{"formula": "In3N4Y", "sg": "Pm-3m, #221", "case": "C substituting for N (next to 4 In and 2 Y), 1-in-16 replacement", "xc": "r2SCAN", "remark": "doubtful: it includes the strain energy of another functional's geometry", "substitution energy [eV]": 3.4}
{"formula": "MoRe3S4Te4", "sg": "R3m, #160", "case": "Br substituting for S (next to 3 Re), 1-in-8 replacement", "xc": "PBEsol", "substitution energy [eV]": 1.6}
{"formula": "ordered HfS0.5Se0.5Te", "sg": "Cm, #8", "case": "Br substituting for S (site 2 of 2), 1-in-4 replacement", "xc": "MACE-MPA-0 (machine-learned potential)", "remark": "doubtful: it includes the strain energy of another functional's geometry", "substitution energy [eV]": 0.4}
{"formula": "GeSiO4", "sg": "I41md", "case": "B substituting for Ge, 1 in 6", "xc": "SCAN", "remark": "doubtful: it includes the strain energy of another functional's geometry", "substitution energy [eV]": 2.2}
{"formula": "WSnS2Se2", "sg": "P3m1", "case": "Mo substituting for W, 1 in 4", "xc": "PBE+D3(BJ)", "substitution energy [eV]": -0.3}
{"formula": "cobalt metal (Co)", "sg": "Fm-3m, #225", "case": "substitutional Cu impurity, 1-in-27 replacement", "xc": "r2SCAN", "remark": "doubtful: it includes the strain energy of another functional's geometry", "substitution energy [eV]": 0.4}
{"formula": "ordered AlP0.5As0.5", "sg": "P3m1, #156", "case": "Ge substituting for P, +1.2% biaxial strain in the (0001) plane, 1/9 doping", "xc": "PBE", "substitution energy [eV]": 2.3}
{"formula": "Ge2Si4W3", "sg": "C2/m, #12", "case": "Sb substituting for Si (next to 2 Ge, 3 Si and 5 W), 1-in-12 replacement", "xc": "SevenNet-l3i5 (machine-learned potential)", "substitution energy [eV]": 2.0}
{"formula": "α-trisilicon tetranitride", "case": "Bi substituting for Si (site 1 of 2), 1-in-12 replacement", "xc": "PBEsol", "remark": "doubtful", "substitution energy [eV]": 7.9}
{"formula": "2H-moly disulfide", "case": "As substituting for S, +0.75% biaxial strain in the (0001) plane, 1/16 doping", "xc": "SevenNet-l3i5+D3(BJ) (machine-learned potential)", "substitution energy [eV]": 1.4}
{"formula": "ordered In0.5Al0.5As0.25Sb0.75", "sg": "Pmm2, #25", "case": "Cd substituting for In (next to 2 As and 2 Sb), 1-in-8 replacement", "xc": "LDA", "remark": "doubtful: it includes the strain energy of another functional's geometry", "substitution energy [eV]": 0.7}
{"formula": "Al2InN3", "sg": "P3m1, #156", "case": "Ga substituting for Al (site 2 of 4), 1-in-12 replacement", "xc": "r2SCAN", "substitution energy [eV]": 1.9}